Simulation summary

formula, symmetry, case, method, remark, conduction-band effective mass [m_e], measured
WSSe, #62, "freestanding sheet, 2-layer-thick film", r²SCAN+D3(BJ), doubtful, 0.63, -
InGaSe2, Pmma, "sheet, 1 layer", r²SCAN+D3(BJ), -, 0.18, -
H2Al2TeSeO10, C2, -, LDA, -, 0.55, -
Ba2Ga2Al2Se5S3, #1, -, r2SCAN, -, 0.36, -
BSe, #164, -, LDA, -, 0.33, -
Cu2ZnSiS3Se, #8, -, HSE06, -, 0.22, -
YTaN2O, #26, -, TASK, doubtful, 1.07, -
MgBePb2As4, #82, -, HSE06, -, 0.04, -
Ga6Se5S, #8, "freestanding sheet, 1-layer", HSE06+D3(BJ), doubtful, 0.21, -
KTaO3, #38, -, PBEsol, -, 0.38, "KTaO3 (perovskite, Pm-3m): electron mass = 0.8 m_e (density-of-states, Seebeck coefficient)"
SrPbZn2O2S2, #156, -, LDA, -, 0.27, -
AlAsSiS, P3m1, "sheet, 2 layers", rVV10, -, 0.75, -
HgGe2S2, R-3m, -, r2SCAN, -, 0.30, -
Li2H6S3O, #8, -, HSE06+D3, -, 0.58, -
CdHgZn2Te3Se, #6, -, r2SCAN, -, 0.08, -
LiCd2GaS4, I-42m, -, PBEsol, -, 0.21, -
PbGe2Br6, #12, "freestanding sheet, 1-layer", r²SCAN+rVV10, -, 0.31, -
Al4InP3Sb2, #44, -, PBEsol, doubtful, 0.36, -
Ca2WO3F4, #9, -, PBEsol, doubtful, 2.32, -
CaMgAgGaSe4, #82, -, PBEsol, -, 0.16, -
HfZrSn2S8, I-4m2, -, r2SCAN, doubtful, 0.18, -
palmierite-type Sr3V2O8, -, -, mBJ, -, 3.01, -
fluorite-type MgF2, #225, -, rSCAN, -, 0.50, -
Mg4SnSeS2Te2, #6, -, r2SCAN, doubtful, 0.32, -